Calculated properties

| formula | space group | system | method | remark | result |
|---|---|---|---|---|---|
| the reaction SiHOC(CF3)(CHC(CF3)(O))* → SiOC(CF3)(CHC(CF3)(O))* + H* on Ir(111) | - | - | harmonic transition-state theory on r²SCAN+rVV10//rev-vdW-DF2 | the same calculation in rev-vdW-DF2 missed its lab check on barriers | lg(k_fwd/s⁻¹) at 200 °C 10.4; lg(k_fwd/s⁻¹) at 300 °C 10.9; lg(k_fwd/s⁻¹) at 400 °C 11.3; log10 of the site-normalized backward rate constant in s⁻¹ at unit coverages, 300 °C 9.2 |
| AlN (wurtzite), Gd content 8.33% of cation sites | - | fully relaxed, single Al44Gd4N48 SQS | r²SCAN+rVV10 | - | piezoelectrically stiffened longitudinal sound velocity along the c axis 9.61 km s⁻¹ |
| bixbyite In2O3 | - | Mn incorporated on the In sublattice, charge 0, spin 2, on the In site with 6 O at a mean 2.19 Å, about C2 symmetry, nucleus: In with 6 O at 2.16 to 2.24 Å, 3.75 Å from the atom with the most spin, mean of 2 alike | PBEsol on HSE06 geometries | - | ¹¹⁵In nuclear quadrupole coupling constant 154 MHz; net unpaired spin inside the atomic Voronoi polyhedron 0.004 electrons |
| cubic BN | F-43m | N interstitial, charge 0, spin 1/2, about D2 symmetry, nucleus: N with 1 N at 1.27 Å and 2 B at 1.44 Å, part of the defect and with the most spin, mean of 2 alike | HSE06 | - | atomic p spin population ρp (PAW sphere) 0.282 electrons |